cubic BAs (F-43m), Bi on B's site, charge +2, atom: Bi with 4 As at 2.51 Å, part of the defect / r2SCAN ΔSCF (remark: such values missed their lab check, which had only other elements; one k-point can split like atoms by about 0.3 eV; the frozen core may make Bi's shifts too large) / Bi 4f core-level binding energy shift relative to substitutional Bi on the B site in charge state 0 1.89 eV / initial-state contribution to the Bi 4f core-level shift relative to substitutional Bi on the B site in charge state 0 1.79 eV / final-state contribution to the Bi 4f core-level shift relative to Bi on the B site in charge state 0 0.10 eV
diamond cubic Si (Fd-3m), Bi on Si's site next to Pt on Si's site, charge +1, atom: Bi with 3 Si at 2.57 to 2.65 Å and 1 Pt at 2.62 Å, part of the defect / r2SCAN ΔSCF (remark: such values missed their lab check, which had only other elements; the ground state's spin is unsure; one k-point can split like atoms by about 0.3 eV; the frozen core may make Bi's shifts too large) / Bi 4f core-level binding energy shift relative to substitutional Bi on the Si site in charge state +1 -0.45 eV / initial-state contribution to the Bi 4f core-level shift relative to substitutional Bi on the Si site in charge state +1 -0.33 eV / final-state contribution to the Bi 4f core-level shift relative to Bi on the Si site in charge state +1 -0.12 eV